Computed values

With HSE, we obtain for Cu3Br2Cl (Imm2) a theoretical energy gap of 2.3 eV. With r²SCAN, we obtain for TmCuS2 (P3m1) a crystal density of 6.29 g/cm3 and an energy above the lowest-energy combination of other phases of -17 meV atom⁻¹.